Computed values

DFT-r2SCAN predicts that Mn4Al3 in C2/m, No. 12 has a bulk modulus of 75 GPa.
DFT-r2SCAN predicts that the (11-20) surface of V6Fe7 in R-3m, No. 166 has an electron work function of 4.21 eV.
vdW-DF-cx predicts that Y2Co2Al in Immm, No. 71 has an enthalpy of formation of -0.40 eV per atom.
r2SCAN+rVV10 gives NdCoH6 in R-3m, No. 166 (remark: 4f moments left out) a magnetization M of 0.00 Bohr magnetons per atom.